Simulation summary

According to DFT (PBEsol), Sn_{Sb} (site 2 of 2) in rhombohedral B5P2AsSb2 in R3m, no. 160 (site fraction 1/6) (remark: doubtful) has a total spin moment per cell of 0.147 Bohr magnetons and a largest atomic spin magnetic moment of 0.009 Bohr magnetons.
At the r2SCAN+rVV10 level, Bi_{Se} (next to 3 Zr) in monoclinic ZrHfS2Se2 in P2/m, no. 10 (site fraction 1/8) (remark: doubtful) shows a total spin moment per cell of 0.105 Bohr magnetons and a largest atomic spin magnetic moment of 0.041 Bohr magnetons.
According to DFT (r2SCAN), Sr_{La} (site 2 of 2) in triclinic W2La2O9 (site fraction 1/4) has a total spin moment per cell of 1 Bohr magnetons and a largest atomic spin magnetic moment of 0.515 Bohr magnetons.
According to hybrid DFT (HSE06), neutral Zn_{Sb} in monoclinic Zn3SbI3 in Pm, no. 6 (28-atom simulation cell) (remark: doubtful) has a total spin moment per cell of 0.000 Bohr magnetons and a largest atomic spin magnetic moment of 0.000 Bohr magnetons.
According to PBEsol+D3(BJ), I_{S} (site 2 of 3) in orthorhombic Cu2AgPS4 in Pmn21, no. 31 (site fraction 1/16) has a total spin moment per cell of 0.978 Bohr magnetons and a largest atomic spin magnetic moment of 0.163 Bohr magnetons.
At the GAM level, neutral V_{Na} in monoclinic sodium metagermanate in Cm, no. 8 (36-atom simulation cell) shows a total spin moment per cell of 1 Bohr magnetons and a largest atomic spin magnetic moment of 0.209 Bohr magnetons.
At the DFT (PBEsol) level, In_{W} in a sheet of tungsten(IV) selenide (site fraction 1/12) shows a total spin moment per cell of 0.999 Bohr magnetons and a largest atomic spin magnetic moment of 0.084 Bohr magnetons.
At the r2SCAN+D3(BJ) level, Ag substituting for Ca in CaAl2O4 in P21/m (1 in 4) shows a total spin moment per cell of 1 Bohr magnetons and a largest atomic spin magnetic moment of 0.449 Bohr magnetons.
At the PBEsol+D3(BJ) level, neutral Rb_{i} in tetragonal RbCl2 in I4/mmm, no. 139 (30-atom simulation cell) (remark: doubtful) shows a total spin moment per cell of 0.370 Bohr magnetons and a largest atomic spin magnetic moment of 0.049 Bohr magnetons.
According to HISS, Ta substituting for V in Rb2VAs2 in Ibam (1 in 6) has a total spin moment per cell of 6 Bohr magnetons.
At the HISS level, Al_{Sn} in tetragonal Sn2NiPd9 in P4/mmm, no. 123 (site fraction 1/4) (remark: doubtful: the cells may be in different spin or electronic states, so their differences needn't come from the stated change) shows a total spin moment per cell of 3.644 Bohr magnetons.
According to DFT (r2SCAN), Cu_{Cd} in monoclinic ZnCd2MgO4 in C2/m, no. 12 (site fraction 1/8) has a total spin moment per cell of 1 Bohr magnetons and a largest atomic spin magnetic moment of 0.648 Bohr magnetons.
According to HISS, Sn substituting for Al (site 2 of 2) in In3AlN4 in P3m1 (25% Sn) (remark: doubtful) has a total spin moment per cell of 0.129 Bohr magnetons and a largest atomic spin magnetic moment of 0.044 Bohr magnetons.
At the DFT (r2SCAN) level, Sb_{Te} in a sheet of ZrHfS2Te2 (12.5% Sb-doped) (remark: doubtful) shows a total spin moment per cell of 0.333 Bohr magnetons and a largest atomic spin magnetic moment of 0.060 Bohr magnetons.
At the DFT (PBEsol) level, neutral V_{W} (next to 6 Se) in hexagonal tungsten sulfide selenide in P-6m2, no. 187 (24-atom simulation cell) (remark: doubtful: the moment doesn't fit the electron count, so bands are partly filled on this k-mesh) shows a total spin moment per cell of 0.681 Bohr magnetons and a largest atomic spin magnetic moment of 0.074 Bohr magnetons.
At the r2SCAN+rVV10 level, Au_{Al} in zinc aluminate spinel in Fd-3m, no. 227 (site fraction 1/16) shows a total spin moment per cell of 2 Bohr magnetons and a largest atomic spin magnetic moment of 0.892 Bohr magnetons.
At the DFT (r2SCAN) level, P_{O} (site 1 of 7) in triclinic TaY3O7 in P-1, no. 2 (site fraction 1/28) shows a total spin moment per cell of 1 Bohr magnetons and a largest atomic spin magnetic moment of 0.487 Bohr magnetons.
At the DFT (PBEsol) level, W substituting for V in MgV2O5 in Cmcm (1 in 12) shows a total spin moment per cell of 11 Bohr magnetons and a largest atomic spin magnetic moment of 0.750 Bohr magnetons.
At the vdW-DF-C09 level, Zn_{In} in tetragonal InAsS4 in I-4, no. 82 (site fraction 1/5) (remark: doubtful: the moment doesn't fit the electron count, so bands are partly filled on this k-mesh) shows a total spin moment per cell of 0.671 Bohr magnetons and a largest atomic spin magnetic moment of 0.075 Bohr magnetons.
According to DFT-LDA, Fe substituting for Cu in Cu2ZnSiSe4 in Pmn21 (1 in 8) has a total spin moment per cell of 3.075 Bohr magnetons and a largest atomic spin magnetic moment of 2.620 Bohr magnetons.
At the DFT (PBEsol) level, Zn_{Cu} in tetragonal CuCs5O2Te in P4/mmm, no. 123 (site fraction 1/4) (remark: doubtful: the moment doesn't fit the electron count, so bands are partly filled on this k-mesh) shows a total spin moment per cell of 0.750 Bohr magnetons and a largest atomic spin magnetic moment of 0.009 Bohr magnetons.
According to r2SCAN+D3(BJ), Se_{I} (site 1 of 2) in rhombohedral SnSrNa2I6 in R3, no. 146 (site fraction 1/18) has a total spin moment per cell of 1 Bohr magnetons and a largest atomic spin magnetic moment of 0.200 Bohr magnetons.
According to mBEEF, Bi_{Mn} in triclinic SnMnCs2Te4 in P-1, no. 2 (site fraction 1/4) has a total spin moment per cell of 14 Bohr magnetons and a largest atomic spin magnetic moment of 4.415 Bohr magnetons.
At the DFT (PBEsol) level, neutral Cr_{Ti} in monoclinic TiCrAgS4 in P2/m, no. 10 (28-atom simulation cell) shows a total spin moment per cell of 14 Bohr magnetons and a largest atomic spin magnetic moment of 2.527 Bohr magnetons.
At the DFT (PBEsol) level, I_{Te} in triclinic SnZnAg2S3Te in P1, no. 1 (site fraction 1/5) (remark: doubtful) shows a total spin moment per cell of 0.235 Bohr magnetons and a largest atomic spin magnetic moment of 0.040 Bohr magnetons.
At the vdW-DF-cx level, a neutral In vacancy (site 2 of 4) in In4Ga2P5As in Pm (24-atom cell) (remark: doubtful: the moment doesn't fit the electron count, so bands are partly filled on this k-mesh) shows a total spin moment per cell of 0.705 Bohr magnetons and a largest atomic spin magnetic moment of 0.204 Bohr magnetons.
According to DFT-LDA, Br_{O} (site 4 of 4) in monoclinic BaH2I2O7 in C2/c, no. 15 (site fraction 1/14) (remark: doubtful) has a total spin moment per cell of 0.487 Bohr magnetons and a largest atomic spin magnetic moment of 0.157 Bohr magnetons.
According to DFT (r2SCAN), neutral H_{i} in monoclinic PaCs2F7 in C2/c, no. 15 (40-atom simulation cell) has a total spin moment per cell of 1 Bohr magnetons.
At the r2SCAN+D3(BJ)-ATM level, B_{Ge} in lithium niobate-type zinc metagermanate (site fraction 1/8) shows a total spin moment per cell of 1 Bohr magnetons and a largest atomic spin magnetic moment of 0.139 Bohr magnetons.
According to DFT (r2SCAN), Sn_{La} in rhombohedral TaLaBa2O6 in R-3, no. 148 (site fraction 1/4) (remark: doubtful) has a total spin moment per cell of 0.407 Bohr magnetons and a largest atomic spin magnetic moment of 0.110 Bohr magnetons.
At the LAK level, Ir_{Mg} in CaIrO3-type magnesium metagermanate (site fraction 1/6) shows a total spin moment per cell of 1 Bohr magnetons and a largest atomic spin magnetic moment of 0.763 Bohr magnetons.
According to r2SCANh, neutral V_{N} (site 2 of 3) in trigonal Al4In2N3P3 in P3m1, no. 156 (48-atom simulation cell) (remark: doubtful) has a total spin moment per cell of 1 Bohr magnetons.